Relaxed structures from a DFT study of a Si vacancy near the interface of pseudomorphic Ge on Si(001)

They can include metastable forms and reference structures, such as a clean host or a free molecule. Learned potentials proposed many of the starting structures, and made any amorphous part.

A periodic cell (Ge120Si119, charge -1, net moment 1 μB), relaxed in r2SCAN:
239
Lattice="12.174 0 0 0 12.174 0 0 0 33.8162" pbc="T T T"
Ge 7.918 0.595 0.703
Ge 11.571 1.813 0.703
Ge 3.053 3.028 0.7
Ge 6.702 4.246 0.7
Ge 10.354 5.464 0.701
Ge 1.833 6.68 0.701
Ge 5.482 7.898 0.7
Ge 9.133 9.114 0.701
Ge 0.613 10.334 0.704
Ge 4.266 11.552 0.703
Ge 3.655 1.205 2.17
Ge 7.307 2.423 2.17
Ge 10.96 3.64 2.169
Ge 2.44 4.856 2.168
Ge 6.091 6.074 2.167
Ge 9.743 7.291 2.169
Ge 1.221 8.508 2.168
Ge 4.872 9.726 2.168
Ge 8.524 10.943 2.168
Ge 0.003 12.162 2.17
Ge 1.826 0.603 3.63
Ge 5.478 1.821 3.631
Ge 9.131 3.038 3.629
Ge 0.611 4.255 3.628
Ge 4.262 5.472 3.628
Ge 7.914 6.689 3.628
Ge 11.566 7.907 3.629
Ge 3.044 9.125 3.629
Ge 6.695 10.342 3.629
Ge 10.348 11.559 3.629
Ge 9.737 1.213 5.093
Ge 1.215 2.431 5.093
Ge 4.866 3.648 5.094
Ge 8.52 4.865 5.093
Ge -0.001 6.082 5.092
Ge 3.651 7.3 5.092
Ge 7.303 8.517 5.092
Ge 10.956 9.736 5.092
Ge 2.433 10.953 5.093
Ge 6.085 12.17 5.093
Ge 7.909 0.612 6.555
Ge 11.56 1.828 6.556
Ge 3.036 3.048 6.557
Ge 6.691 4.263 6.554
Ge 10.344 5.48 6.554
Ge 1.822 6.698 6.554
Ge 5.474 7.916 6.554
Ge 9.127 9.133 6.553
Ge 0.605 10.351 6.556
Ge 4.256 11.569 6.556
Ge 12.169 0.005 8.021
Ge 3.645 1.224 8.02
Ge 7.297 2.439 8.019
Ge 10.949 3.656 8.02
Ge 2.423 4.875 8.023
Ge 6.079 6.091 8.017
Ge 9.734 7.309 8.016
Ge 1.212 8.525 8.018
Ge 4.863 9.744 8.017
Ge 8.517 10.961 8.017
Ge 1.818 0.624 9.485
Ge 5.468 1.84 9.482
Ge 9.12 3.053 9.482
Ge 0.593 4.276 9.488
Ge 4.251 5.49 9.48
Ge 7.904 6.707 9.477
Ge 11.557 7.923 9.48
Ge 3.035 9.142 9.481
Ge 6.688 10.359 9.478
Ge 10.339 11.575 9.481
Ge 6.076 0.012 10.941
Ge 9.729 1.228 10.945
Ge 4.859 3.668 10.947
Ge 8.509 4.885 10.942
Ge 3.641 7.316 10.943
Ge 7.292 8.533 10.941
Ge 10.948 9.749 10.944
Ge 2.425 10.97 10.945
Ge 1.207 2.453 10.95
Ge 12.151 6.103 10.956
Ge 7.898 0.624 12.404
Ge 11.55 1.848 12.408
Ge 3.033 3.069 12.414
Ge 6.684 4.287 12.408
Ge 10.317 5.505 12.422
Ge 1.812 6.714 12.405
Ge 5.465 7.932 12.405
Ge 9.117 9.144 12.403
Ge 0.596 10.368 12.406
Ge 4.25 11.583 12.406
Ge 12.162 0.023 13.869
Ge 3.641 1.238 13.868
Ge 7.295 2.457 13.861
Ge 10.938 3.677 13.873
Ge 2.425 4.9 13.88
Ge 6.07 6.113 13.877
Ge 9.689 7.331 13.895
Ge 1.202 8.541 13.867
Ge 4.852 9.757 13.87
Ge 8.506 10.968 13.863
Ge 1.816 0.63 15.329
Ge 5.469 1.86 15.321
Ge 9.11 3.071 15.331
Ge 0.595 4.286 15.329
Ge 4.247 5.525 15.347
Ge 11.544 7.928 15.32
Ge 3.024 9.156 15.332
Ge 6.682 10.364 15.329
Ge 10.331 11.584 15.319
Ge 7.852 6.75 15.381
Ge 6.084 0.03 16.771
Ge 9.735 1.238 16.787
Ge 1.214 2.464 16.791
Ge 4.857 3.685 16.788
Ge 8.489 4.898 16.8
Ge 12.155 6.115 16.796
Ge 3.633 7.352 16.827
Ge 10.934 9.75 16.779
Ge 2.429 10.985 16.799
Ge 7.196 8.575 16.88
Si 7.903 0.634 18.186
Si 11.57 1.824 18.19
Si 3.034 3.094 18.197
Si 6.657 4.321 18.212
Si 10.333 5.486 18.19
Si 1.801 6.741 18.218
Si 9.108 9.145 18.192
Si 0.6 10.339 18.191
Si 4.273 11.606 18.187
Si 5.328 8.063 18.357
Si 3.641 1.255 19.518
Si 7.286 2.469 19.538
Si 10.958 3.651 19.535
Si 9.719 7.308 19.539
Si 8.509 10.973 19.54
Si 0.027 12.167 19.538
Si 2.428 4.916 19.557
Si 6.018 6.16 19.573
Si 1.219 8.556 19.579
Si 4.605 9.918 19.777
Si 1.93 0.394 20.885
Si 5.457 1.873 20.896
Si 9.131 3.042 20.893
Si 0.63 4.193 20.896
Si 7.886 6.715 20.901
Si 11.574 7.876 20.886
Si 6.654 10.385 20.879
Si 10.365 11.541 20.886
Si 4.181 5.65 20.958
Si 2.779 10.418 21.855
Si 9.762 1.201 22.237
Si 1.273 2.303 22.204
Si 4.836 3.733 22.235
Si 8.514 4.873 22.245
Si 3.503 7.594 22.244
Si 7.273 8.548 22.249
Si 10.992 9.704 22.244
Si 6.112 0.035 22.253
Si 0.023 6.039 22.254
Si 0.8 10.235 23.42
Si 4.266 11.441 23.487
Si 7.944 0.604 23.605
Si 11.612 1.772 23.578
Si 3.052 2.996 23.583
Si 6.688 4.254 23.598
Si 10.358 5.45 23.597
Si 1.853 6.65 23.615
Si 5.436 7.896 23.588
Si 9.14 9.113 23.587
Si 0.096 12.066 24.844
Si 3.657 1.119 24.874
Si 10.979 3.607 24.939
Si 6.086 6.079 24.95
Si 1.222 8.482 24.944
Si 7.314 2.422 24.951
Si 2.438 4.813 24.955
Si 9.745 7.282 24.952
Si 4.905 9.718 24.959
Si 8.546 10.935 24.952
Si 1.847 0.559 26.274
Si 5.475 1.763 26.267
Si 9.15 3.015 26.304
Si 0.616 4.223 26.315
Si 4.266 5.441 26.305
Si 7.919 6.669 26.31
Si 11.572 7.893 26.31
Si 3.058 9.1 26.297
Si 6.723 10.325 26.32
Si 10.419 11.518 26.253
Si 9.781 1.172 27.634
Si 4.875 3.599 27.643
Si 1.23 2.385 27.652
Si 8.539 4.841 27.667
Si 0.009 6.06 27.666
Si 3.662 7.274 27.663
Si 7.321 8.495 27.676
Si 10.97 9.715 27.669
Si 2.451 10.924 27.661
Si 6.105 12.148 27.669
Si 7.945 0.58 29.01
Si 11.582 1.792 29.022
Si 3.053 3.007 29.017
Si 6.704 4.22 29.011
Si 10.36 5.454 29.032
Si 1.836 6.67 29.027
Si 5.487 7.884 29.027
Si 9.145 9.109 29.034
Si 0.624 10.324 29.028
Si 4.274 11.538 29.026
Si 3.664 1.19 30.389
Si 7.327 2.405 30.379
Si 10.971 3.623 30.385
Si 2.445 4.839 30.382
Si 6.096 6.051 30.379
Si 9.752 7.281 30.394
Si 1.227 8.497 30.391
Si 4.879 9.712 30.39
Si 8.532 10.934 30.392
Si 0.01 12.147 30.393
Si 5.495 1.802 31.745
Si 4.269 5.452 31.747
Si 7.919 6.671 31.748
Si 1.836 0.588 31.755
Si 9.144 3.022 31.751
Si 0.62 4.237 31.751
Si 11.575 7.893 31.757
Si 3.052 9.109 31.754
Si 6.703 10.328 31.753
Si 10.356 11.544 31.757
Si 9.747 1.199 33.113
Si 1.226 2.415 33.113
Si 4.881 3.629 33.106
Si 8.531 4.85 33.11
Si 0.009 6.065 33.111
Si 3.66 7.281 33.108
Si 7.31 8.499 33.108
Si 10.963 9.719 33.115
Si 2.442 10.936 33.113
Si 6.094 12.154 33.112

A periodic cell (Ge120Si119, charge -4), relaxed in r2SCAN:
239
Lattice="12.174 0 0 0 12.174 0 0 0 33.8162" pbc="T T T"
Ge 7.908 0.632 0.695
Ge 11.558 1.849 0.694
Ge 3.034 3.066 0.696
Ge 6.686 4.282 0.695
Ge 10.337 5.499 0.694
Ge 1.812 6.718 0.695
Ge 5.47 7.933 0.699
Ge 9.123 9.152 0.698
Ge 0.601 10.368 0.698
Ge 4.253 11.586 0.699
Ge 12.166 0.019 2.167
Ge 3.644 1.236 2.168
Ge 7.296 2.453 2.167
Ge 10.947 3.671 2.167
Ge 2.423 4.889 2.167
Ge 6.079 6.104 2.169
Ge 9.732 7.322 2.169
Ge 1.209 8.54 2.17
Ge 4.862 9.756 2.17
Ge 8.515 10.976 2.168
Ge 1.822 0.617 3.63
Ge 5.474 1.834 3.63
Ge 9.125 3.052 3.63
Ge 0.602 4.27 3.629
Ge 4.255 5.487 3.628
Ge 7.909 6.704 3.63
Ge 11.561 7.921 3.632
Ge 3.04 9.138 3.631
Ge 6.692 10.356 3.63
Ge 10.345 11.574 3.63
Ge 6.083 0.004 5.094
Ge 9.735 1.222 5.094
Ge 1.213 2.44 5.093
Ge 4.866 3.657 5.093
Ge 8.518 4.874 5.094
Ge 12.172 6.092 5.096
Ge 3.651 7.309 5.094
Ge 7.302 8.527 5.094
Ge 10.953 9.744 5.095
Ge 2.431 10.961 5.095
Ge 7.913 0.601 6.56
Ge 11.566 1.822 6.558
Ge 3.044 3.038 6.558
Ge 6.696 4.256 6.559
Ge 10.349 5.474 6.56
Ge 1.831 6.689 6.561
Ge 5.48 7.907 6.561
Ge 9.131 9.125 6.561
Ge 0.61 10.342 6.561
Ge 4.261 11.559 6.561
Ge 3.652 1.21 8.024
Ge 7.305 2.426 8.024
Ge 10.958 3.645 8.024
Ge 2.442 4.86 8.027
Ge 6.091 6.078 8.028
Ge 9.742 7.296 8.027
Ge 1.221 8.511 8.027
Ge 4.87 9.729 8.029
Ge 8.52 10.946 8.029
Ge 0.001 12.166 8.024
Ge 1.83 0.591 9.488
Ge 5.481 1.809 9.488
Ge 9.134 3.026 9.486
Ge 0.616 4.244 9.486
Ge 4.272 5.457 9.495
Ge 7.92 6.679 9.492
Ge 11.573 7.893 9.491
Ge 3.049 9.109 9.494
Ge 6.697 10.326 9.496
Ge 10.351 11.549 9.487
Ge 10.964 9.72 10.949
Ge 9.744 1.199 10.953
Ge 1.223 2.416 10.952
Ge 4.883 3.627 10.964
Ge 8.531 4.848 10.955
Ge 0.01 6.063 10.958
Ge 3.657 7.277 10.962
Ge 7.304 8.495 10.965
Ge 2.44 10.936 10.954
Ge 6.088 12.155 10.955
Ge 7.918 0.587 12.416
Ge 11.575 1.796 12.417
Ge 3.051 3.013 12.419
Ge 6.718 4.228 12.43
Ge 10.363 5.439 12.421
Ge 1.836 6.659 12.431
Ge 5.482 7.869 12.436
Ge 9.143 9.105 12.413
Ge 0.617 10.32 12.418
Ge 4.267 11.535 12.421
Ge 3.658 1.186 13.885
Ge 7.337 2.403 13.902
Ge 10.976 3.611 13.893
Ge 2.441 4.824 13.899
Ge 6.085 6.031 13.906
Ge 9.749 7.27 13.868
Ge 1.227 8.491 13.882
Ge 4.873 9.703 13.885
Ge 8.533 10.932 13.871
Ge 0.016 12.146 13.883
Ge 5.49 1.803 15.336
Ge 7.932 6.656 15.334
Ge 11.571 7.872 15.334
Ge 6.711 10.319 15.328
Ge 10.357 11.538 15.336
Ge 1.841 0.566 15.355
Ge 9.177 2.984 15.379
Ge 0.627 4.192 15.371
Ge 4.26 5.4 15.381
Ge 3.048 9.098 15.351
Ge 8.539 4.832 16.807
Ge 0.01 6.041 16.798
Ge 3.651 7.255 16.808
Ge 7.312 8.486 16.79
Ge 10.966 9.707 16.788
Ge 2.446 10.919 16.831
Ge 6.099 12.149 16.784
Ge 9.821 1.161 16.87
Ge 1.242 2.366 16.864
Ge 4.839 3.558 16.876
Si 7.924 0.587 18.189
Si 6.702 4.235 18.2
Si 10.374 5.42 18.218
Si 1.83 6.625 18.214
Si 5.483 7.891 18.192
Si 9.137 9.104 18.191
Si 0.594 10.31 18.215
Si 4.29 11.562 18.211
Si 11.672 1.677 18.34
Si 3.047 2.867 18.346
Si 7.322 2.42 19.545
Si 6.084 6.071 19.541
Si 9.758 7.274 19.545
Si 1.247 8.481 19.533
Si 4.846 9.713 19.529
Si 8.512 10.936 19.541
Si 11.012 3.581 19.572
Si 2.441 4.79 19.57
Si 3.57 0.99 19.781
Si 0.204 12.03 19.773
Si 5.476 1.841 20.879
Si 9.15 3.024 20.903
Si 4.232 5.549 20.905
Si 7.91 6.701 20.894
Si 11.59 7.88 20.898
Si 2.941 9.416 20.883
Si 6.664 10.371 20.887
Si 10.356 11.529 20.872
Si 0.672 4.091 20.965
Si 2.135 11.854 21.603
Si 4.843 3.687 22.242
Si 8.523 4.87 22.245
Si 0.028 6.017 22.236
Si 3.59 7.471 22.178
Si 7.285 8.545 22.238
Si 6.077 0.042 22.263
Si 9.768 1.197 22.253
Si 1.321 2.144 22.264
Si 10.956 9.73 22.257
Si 0.681 10.575 23.373
Si 4.064 11.715 23.377
Si 7.918 0.635 23.596
Si 11.584 1.86 23.611
Si 3.011 3.088 23.607
Si 6.675 4.296 23.591
Si 10.347 5.5 23.597
Si 1.818 6.776 23.569
Si 5.423 7.985 23.567
Si 9.113 9.152 23.593
Si 1.211 8.691 24.81
Si 4.766 9.883 24.814
Si 12.143 0.016 24.94
Si 3.66 1.264 24.936
Si 2.426 4.943 24.932
Si 6.059 6.147 24.927
Si 9.729 7.336 24.945
Si 7.295 2.467 24.951
Si 10.945 3.681 24.954
Si 8.506 10.984 24.953
Si 11.586 8.007 26.233
Si 3.017 9.202 26.243
Si 6.618 10.409 26.237
Si 1.812 0.652 26.28
Si 5.467 1.866 26.313
Si 9.117 3.085 26.312
Si 0.604 4.317 26.295
Si 4.247 5.529 26.302
Si 7.891 6.74 26.295
Si 10.33 11.599 26.315
Si 1.209 2.476 27.649
Si 12.17 6.166 27.621
Si 3.631 7.375 27.629
Si 7.257 8.583 27.623
Si 2.418 11.003 27.645
Si 6.073 0.036 27.66
Si 9.722 1.254 27.668
Si 4.859 3.699 27.662
Si 8.5 4.915 27.662
Si 10.941 9.773 27.658
Si 7.897 0.641 29.026
Si 11.557 1.869 29.016
Si 3.031 3.083 29.018
Si 6.681 4.303 29.028
Si 10.343 5.539 28.996
Si 1.816 6.748 29.002
Si 5.454 7.96 29.007
Si 9.098 9.171 28.997
Si 0.598 10.387 29.015
Si 4.243 11.601 29.017
Si 12.163 0.038 30.381
Si 3.639 1.253 30.383
Si 7.288 2.47 30.386
Si 10.947 3.703 30.368
Si 2.42 4.915 30.372
Si 6.066 6.133 30.38
Si 9.713 7.347 30.371
Si 1.204 8.561 30.381
Si 4.855 9.777 30.384
Si 8.51 10.988 30.384
Si 1.815 0.64 31.749
Si 9.123 3.08 31.739
Si 0.598 4.299 31.741
Si 4.245 5.513 31.745
Si 7.897 6.729 31.746
Si 11.546 7.948 31.739
Si 6.684 10.377 31.749
Si 10.339 11.595 31.746
Si 5.465 1.856 31.752
Si 3.032 9.161 31.75
Si 6.077 0.027 33.106
Si 9.731 1.249 33.098
Si 1.206 2.467 33.1
Si 4.856 3.683 33.103
Si 8.508 4.898 33.101
Si 12.157 6.119 33.099
Si 3.639 7.333 33.107
Si 7.293 8.549 33.107
Si 10.946 9.768 33.105
Si 2.425 10.985 33.106

A periodic cell (Ge120Si119, charge -4), relaxed in r2SCAN:
239
Lattice="12.174 0 0 0 12.174 0 0 0 33.8162" pbc="T T T"
Ge 7.918 0.592 0.698
Ge 11.572 1.811 0.699
Ge 3.054 3.026 0.697
Ge 6.704 4.244 0.695
Ge 10.355 5.462 0.697
Ge 1.834 6.677 0.696
Ge 5.483 7.895 0.695
Ge 9.133 9.112 0.695
Ge 0.614 10.332 0.7
Ge 4.266 11.549 0.698
Ge 3.655 1.202 2.17
Ge 7.307 2.42 2.169
Ge 10.96 3.639 2.169
Ge 2.439 4.854 2.168
Ge 6.091 6.072 2.167
Ge 9.741 7.29 2.168
Ge 1.221 8.505 2.168
Ge 4.871 9.723 2.168
Ge 8.523 10.94 2.168
Ge 0.002 12.16 2.17
Ge 1.825 0.607 3.631
Ge 5.478 1.823 3.632
Ge 9.13 3.041 3.63
Ge 0.609 4.258 3.63
Ge 4.261 5.476 3.63
Ge 7.913 6.693 3.631
Ge 11.564 7.911 3.63
Ge 3.043 9.127 3.63
Ge 6.694 10.345 3.631
Ge 10.346 11.562 3.63
Ge 9.736 1.216 5.094
Ge 1.213 2.433 5.095
Ge 4.866 3.651 5.095
Ge 8.519 4.868 5.095
Ge 12.171 6.086 5.094
Ge 3.65 7.302 5.094
Ge 7.303 8.521 5.094
Ge 10.955 9.738 5.095
Ge 2.432 10.955 5.094
Ge 6.084 12.172 5.096
Ge 7.909 0.617 6.561
Ge 11.559 1.835 6.562
Ge 3.036 3.053 6.561
Ge 6.69 4.268 6.559
Ge 10.343 5.486 6.56
Ge 1.821 6.705 6.559
Ge 5.474 7.921 6.559
Ge 9.126 9.141 6.561
Ge 0.605 10.358 6.561
Ge 4.255 11.575 6.561
Ge 12.168 0.012 8.028
Ge 3.643 1.229 8.028
Ge 7.296 2.445 8.027
Ge 10.947 3.663 8.029
Ge 2.423 4.881 8.026
Ge 6.08 6.096 8.025
Ge 9.733 7.316 8.025
Ge 1.212 8.532 8.025
Ge 4.863 9.748 8.024
Ge 8.518 10.969 8.029
Ge 1.815 0.634 9.495
Ge 5.466 1.849 9.49
Ge 9.118 3.063 9.493
Ge 0.595 4.284 9.494
Ge 4.248 5.499 9.486
Ge 7.904 6.715 9.486
Ge 11.557 7.934 9.489
Ge 3.035 9.151 9.488
Ge 6.687 10.367 9.487
Ge 10.342 11.589 9.495
Ge 6.073 0.021 10.95
Ge 9.734 1.245 10.963
Ge 1.206 2.464 10.963
Ge 4.854 3.678 10.957
Ge 8.506 4.893 10.957
Ge 12.156 6.113 10.962
Ge 3.641 7.325 10.953
Ge 7.294 8.542 10.952
Ge 10.949 9.76 10.957
Ge 2.424 10.979 10.954
Ge 7.897 0.635 12.412
Ge 11.555 1.871 12.436
Ge 3.031 3.083 12.43
Ge 6.675 4.302 12.422
Ge 10.323 5.513 12.428
Ge 1.813 6.728 12.419
Ge 5.465 7.945 12.417
Ge 9.12 9.154 12.417
Ge 0.599 10.38 12.422
Ge 4.248 11.595 12.419
Ge 12.166 0.036 13.885
Ge 3.639 1.249 13.883
Ge 7.29 2.469 13.867
Ge 10.954 3.707 13.905
Ge 2.425 4.915 13.898
Ge 6.063 6.128 13.895
Ge 9.704 7.334 13.901
Ge 1.207 8.553 13.886
Ge 4.85 9.767 13.884
Ge 8.505 10.981 13.871
Ge 5.47 1.866 15.334
Ge 9.108 3.084 15.333
Ge 11.55 7.936 15.337
Ge 6.683 10.375 15.337
Ge 10.33 11.594 15.327
Ge 1.818 0.643 15.352
Ge 0.607 4.339 15.379
Ge 4.239 5.549 15.373
Ge 7.866 6.755 15.378
Ge 3.026 9.172 15.356
Ge 6.073 0.031 16.789
Ge 9.728 1.253 16.788
Ge 1.215 2.485 16.808
Ge 4.856 3.697 16.797
Ge 8.501 4.906 16.807
Ge 10.939 9.763 16.783
Ge 2.42 10.994 16.831
Ge 0.026 6.18 16.875
Ge 3.623 7.372 16.866
Ge 7.218 8.576 16.87
Si 7.905 0.635 18.191
Si 11.557 1.849 18.19
Si 3.037 3.115 18.215
Si 6.666 4.319 18.218
Si 10.339 5.504 18.2
Si 9.115 9.151 18.189
Si 0.576 10.35 18.209
Si 4.272 11.603 18.216
Si 1.817 6.872 18.346
Si 5.369 8.063 18.342
Si 0.021 0.025 19.527
Si 3.621 1.257 19.534
Si 7.285 2.464 19.545
Si 10.958 3.667 19.541
Si 9.72 7.318 19.546
Si 8.53 10.976 19.542
Si 2.427 4.95 19.571
Si 6.03 6.156 19.572
Si 1.297 8.748 19.778
Si 4.663 9.881 19.776
Si 1.927 0.323 20.88
Si 5.455 1.858 20.899
Si 9.133 3.038 20.894
Si 0.638 4.189 20.905
Si 7.893 6.714 20.903
Si 11.567 7.898 20.878
Si 6.687 10.383 20.874
Si 10.38 11.541 20.887
Si 4.198 5.648 20.966
Si 2.734 10.062 21.602
Si 9.76 1.193 22.238
Si 1.281 2.266 22.178
Si 4.842 3.721 22.236
Si 8.521 4.868 22.245
Si 0.025 6.052 22.242
Si 6.089 0.008 22.259
Si 3.551 7.594 22.264
Si 7.275 8.541 22.254
Si 10.968 9.697 22.262
Si 0.808 10.204 23.377
Si 4.192 11.338 23.376
Si 7.934 0.588 23.594
Si 11.622 1.755 23.568
Si 3.053 2.963 23.57
Si 6.697 4.239 23.598
Si 10.369 5.444 23.592
Si 1.86 6.652 23.605
Si 5.461 7.879 23.613
Si 9.127 9.105 23.595
Si 3.663 1.047 24.809
Si 0.103 12.03 24.817
Si 7.315 2.402 24.945
Si 10.987 3.591 24.926
Si 2.443 4.796 24.931
Si 1.212 8.476 24.934
Si 4.902 9.723 24.942
Si 6.1 6.057 24.956
Si 9.749 7.272 24.952
Si 8.54 10.929 24.953
Si 1.856 0.538 26.241
Si 5.46 1.732 26.235
Si 10.427 11.507 26.24
Si 9.155 3 26.295
Si 0.624 4.21 26.303
Si 4.268 5.422 26.295
Si 7.929 6.654 26.314
Si 11.58 7.875 26.311
Si 3.06 9.087 26.28
Si 6.717 10.315 26.315
Si 9.785 1.156 27.625
Si 1.241 2.363 27.628
Si 4.873 3.572 27.623
Si 3.663 7.261 27.649
Si 2.453 10.91 27.645
Si 8.546 4.823 27.663
Si 0.012 6.041 27.662
Si 7.323 8.485 27.669
Si 10.973 9.703 27.659
Si 6.105 12.139 27.66
Si 7.947 0.572 29.001
Si 11.591 1.781 29.006
Si 3.054 2.993 29.004
Si 6.703 4.202 28.997
Si 10.365 5.438 29.029
Si 1.841 6.658 29.018
Si 5.488 7.872 29.016
Si 9.149 9.1 29.026
Si 0.628 10.314 29.017
Si 4.274 11.528 29.015
Si 3.665 1.179 30.382
Si 7.328 2.394 30.374
Si 10.977 3.607 30.379
Si 2.447 4.825 30.373
Si 6.097 6.037 30.367
Si 9.754 7.271 30.387
Si 1.23 8.487 30.382
Si 4.879 9.702 30.381
Si 8.534 10.926 30.384
Si 0.014 12.137 30.384
Si 1.837 0.582 31.75
Si 5.495 1.795 31.741
Si 9.146 3.015 31.745
Si 0.623 4.229 31.747
Si 4.272 5.444 31.741
Si 7.92 6.662 31.74
Si 3.053 9.102 31.749
Si 6.704 10.321 31.746
Si 10.359 11.54 31.75
Si 11.578 7.887 31.752
Si 9.748 1.192 33.107
Si 1.229 2.408 33.108
Si 4.883 3.622 33.1
Si 8.534 4.842 33.102
Si 0.011 6.058 33.103
Si 3.662 7.273 33.1
Si 7.31 8.491 33.099
Si 10.965 9.713 33.107
Si 2.442 10.929 33.106
Si 6.095 12.147 33.104
